Simulation summary

compound & system & functional & remark & result \\
\hline
H-terminated Si(111) (one H per surface Si atom) & band of the C-H stretch of CH2 bonded to C and N (the higher in wavenumber of 2 such; 3 modes per cell) at the reacting site after the step Si-H* + Hf(NEtMe)4 → Si-Hf(NEtMe)3* + HNEtMe, cell covering 1.2 square nanometres & rev-vdW-DF2 & the product may have lower forms & intensity-weighted mean harmonic frequency 2965 cm⁻¹ \\
a-SiO2 (4.1 OH/nm²) & band of the O-C stretch of CH3 bonded to O (mixed with the antisymmetric Si-O stretch of O bonded to two Si; the lower in wavenumber of 2 such; one mode per cell) at the reacting site after the step O-H* + SiPh(OMe)3 → O-SiPh(OMe)2* + MeOH, cell covering 1.5 square nanometres & DFT (PBEsol) & such values missed their lab check in r2SCAN+rVV10; one small patch, and a learned potential made the glass; the product may have lower forms & harmonic normal-mode frequency 1050 cm⁻¹ \\